Simulation summary

We ran hybrid DFT (HSE06) on a complex of H at an interstitial site and a Sc-for-Zr substitution in monoclinic zirconium oxide (lowest-energy configuration for each charge state) (remark: the pair may not be bound; not checked against measurements) and found that its defect level E(0/-2) − Ev, hydrostatic strain with ΔV/V₀ = -1.5% is 4.353 eV, its defect level E(0/-2) − Ev, hydrostatic strain with ΔV/V₀ = +1.5% is 4.278 eV, its Fermi level above EV at which the stable charge state changes between 0 and -2, with +2% biaxial strain in the (001) plane is 4.217 eV, its Fermi level above EV at which the stable charge state changes between 0 and -2, at -1% strain under uniaxial stress along [100] is 4.359 eV and its Fermi level above EV at which the stable charge state changes between 0 and -2, at +1% strain under uniaxial stress along [100] is 4.254 eV.
When aq. H2O2 oxidation of In(OH)2(H2O)-AsH2 (In-As bond, InAs cluster model) (1 M etchant, +2 explicit H2O, multi-step oxidation) is calculated with ωB97M-V/SMD//B3LYP-D4 (remark: this method missed its lab check; probably too high, as this functional overestimates saddles with a long O-O bond; the metal has fewer neighbors than in many solids, so may react far more easily than its film; the metal may hold too few waters; ωB97M-V's barriers on metals are below measured ones), the ΔE‡_elec(gas) contribution to ΔG‡ (25 °C) is 140.9 kJ/mol, the ΔΔG‡_solv (continuum model, 25 °C) is -3.3 kJ/mol, the ZPE part of the Gibbs barrier (25 °C) is -11.3 kJ/mol, the ΔH‡_thermal (25 °C, excl. ZPE) is 4.0 kJ/mol and the −TΔS contribution to ΔG‡ at 25 °C is -4.9 kJ/mol.